## rhombohedral YLu<sub>2</sub>ScO<sub>6</sub> in R3, ε<sub>biax</sub> = +1% in the (11-20) plane
DFT (r2SCAN) results
relative change in the (11-20) interplanar spacing: -0.618 %

## monoclinic HfTa<sub>2</sub>C<sub>3</sub> in P2<sub>1</sub>/m
DFT (r2SCAN) results
volume per atom: 11.5 Å³/atom

## L11 NiCu, P = 3 GPa
r²SCAN+rVV10 results
⟨v<sub>F</sub>⟩: 4.024 10⁵ m/s
maximum atom-resolved spin moment: 0.271 μB

## cubic Pt<sub>3</sub>Fe in Pm-3m, at the lattice parameters of Ni<sub>3</sub>Fe
SCAN results
density of states within about 0.2 eV of the Fermi energy: 0.790 states/eV per atom
⟨v<sub>F</sub>⟩: 4.670 10⁵ m/s
DOS spin polarization near E<sub>F</sub>: -36.42 %
maximum atom-resolved spin moment: 3.073 μB
experiment: unstrained Pt3Fe (phase not stated): ordered moment 3.3 μB (for Fe)

## WZ GaAs
DFT-LDA results
B<sub>0</sub>: 74 GPa
experiment: GaAs (zincblende, F-43m): bulk modulus 75.3 GPa

## orthorhombic MnSiO<sub>4</sub> in Cmmm, ε<sub>biax</sub> = +1% in the (001) plane
SevenNet-0 (machine-learned potential) results
volume per atom: 9.0 Å³/atom

## trigonal Mg<sub>3</sub>CdZn<sub>2</sub>O<sub>6</sub> in P3m1
DFT (r2SCAN) results
volume per atom: 12.5 Å³/atom

## L21 Ni<sub>2</sub>MnGa, ε<sub>biax</sub> = +0.5% in the (001) plane
DFT (PBE) results
calculated bandgap energy: 0.00 eV
experiment: unstrained Ni2MnGa (phase not stated): band gap 0 eV (metallic, no gap)